| crystal | case | method | kinetic energy of the Br along the normal (at 16.5 fs) [eV] | kinetic energy of the Br along the normal (at 35.34 fs) [eV] | kinetic energy of the Br along the normal (at 53.53 fs) [eV] | kinetic energy of the Br along the normal (at 79.4 fs) [eV] | kinetic energy of the Br along the normal (at 110.61 fs) [eV] | kinetic energy of the Br along the normal (at 140.23 fs) [eV] |
|---|---|---|---|---|---|---|---|---|
| initially bare Mo(110), then modified (added Br: 3.6 per nm²) | recoil ejection of Br from the surface, kick along the outward normal to the Br atom, which has 3 Br-Mo bonds to the surface and is outermost, 0.84 nm² cell at 0 K, one trajectory after a recoil of 4.458 eV | r²SCAN molecular dynamics | 3.84 | 2.85 | 2.12 | 1.44 | 1.02 | 0.81 |